[r2SCAN] TlCu6O8Cl (space group Fm-3m): computed energy gap = 0.00 eV
[r2SCAN] RbAlP2O7 (space group P-1): computed energy gap = 6.12 eV